First-principles data

* the reaction CHOH* → HCO* + H* on Si-terminated PtSi(011) (axes b < a < c): r2SCAN+rVV10//rev-vdW-DF2 (remark: the same calculation in rev-vdW-DF2 missed its lab check) activation barrier from the adsorbed reactant 0.46 eV
* reaction MoH(Cp)* → Mo(Cp)* + H* on Si-terminated tetragonal MoSi2(112): RPBE//rev-vdW-DF2 activation barrier from the adsorbed reactant 0.07 eV
* reaction chd* → cyclo[CH2CHCHCHCHCH]* + H* on Si-terminated C49-TiSi2(021) (axes a < c < b), chd: 1,3-cyclohexadiene: optB88-vdW//rev-vdW-DF2 (remark: the same calculation in rev-vdW-DF2 missed its lab check) activation barrier from the adsorbed reactant 0.97 eV, energy of the transition state relative to the gas-phase reactant -0.35 eV
* SiN_ads → N_ads + Si_ads on RuAl(100), Al-terminated: RPBE//rev-vdW-DF2 activation barrier from the adsorbed reactant 1.39 eV
* *RuO4 → *RuO3 + *O on Ru(0001) predosed with oxygen to 9.8 atoms nm⁻², cell cross-section 1.02 nm^2: optB88-vdW//rev-vdW-DF2 (remark: the same calculation in rev-vdW-DF2 missed its lab check on clean surfaces' barriers; the saddle has no imaginary mode on a rigid slab; the layer rearranges into a higher form than its reference, and a lower one may exist) activation barrier from the adsorbed reactant 0.19 eV, reverse activation barrier from the separately adsorbed products 1.14 eV, energy of the transition state relative to the gas-phase reactant -2.14 eV
* CoH(PF3)3* → Co(PF3)3* + H* on Co/Si-terminated CoSi(100): rev-vdW-DF2 (remark: this method missed its lab check) activation barrier from the adsorbed reactant 0.25 eV
* detachment of C2H4 from surface-bound Rh(C2H4), with both C2H4 and Rh staying adsorbed, on Rh(111): RPBE//rev-vdW-DF2 activation barrier from the adsorbed reactant 0.83 eV
* the reaction Ta(CH3O)2* → Ta(CH3O)* + CH3O* on Si-terminated TaSi2(10-12): optB88-vdW//rev-vdW-DF2 (remark: the same calculation in rev-vdW-DF2 missed its lab check) activation barrier from the adsorbed reactant 0.13 eV